First-principles data

| Compound | Symmetry | Method | Result |
|---|---|---|---|
| ferric niobate | I4₁md | r2SCAN+U | maximal altermagnetic spin-splitting energy 0.61 eV; average altermagnetic spin splitting 0.102 eV; energy of the lowest non-altermagnetic order relative to the lowest altermagnetic order 28.0 meV per magnetic atom |
| AgBe2BSe4 | I-42m | HSEsol | calculated smallest valence-to-conduction band separation at the same k-point 3.19 eV; mass per unit volume 5.31 g/cm^3; energy relative to the most stable decomposition products 39 meV per atom |